Computed values

[rev-vdW-DF2] Ti6Si2CF6 (space group P-31m): calculated band gap = 0.37 eV
[HISS] Th2NSbO, (100)-oriented film, ~10 Å thick, outermost Th replaced by Zr: calculated band gap = 0.00 eV
[optPBE-vdW] (10-11) RuIr4 surface (space group R-3m), 9.3-Å-thick slab: calculated band gap = 0.00 eV
[HISS] HfNiAuAl (space group P-3m1): calculated band gap = 0.00 eV
[HSE12s] (100) Rb2ZnAsH surface (space group P21/m), 13.4-Å-thick slab: calculated band gap = 1.71 eV
[DFT-r2SCAN] (111) L12 TaRh3 surface, 11.1-Å-thick slab: calculated band gap = 0.00 eV
[HSEsol] La4AgAuSi4 (space group Cm): calculated band gap = 0.00 eV
[TASK] Mo4ReS8Se2 (space group Cm): calculated band gap = 0.00 eV
[DFT-HSE06] Zr6NbRh5 (space group Immm): calculated band gap = 0.00 eV
[optB88-vdW] MgZrAg (space group P4/nmm): calculated band gap = 0.00 eV
[HISS] (100) ordered PbSe0.4Te0.6 surface (space group Immm), 4.4-Å-thick slab (remark: doubtful: the cells may differ in a second way, such as a distortion that only some of them made, so their differences needn't come from the stated change): calculated band gap = 1.68 eV
[rVV10] TiSTe (space group P2/m), 2D sheet, 1L: calculated band gap = 0.00 eV